Computed values

When ZrCuGe (I4/mmm) is calculated with PET-OMAD-S (machine-learned potential), the bulk modulus is 133 GPa.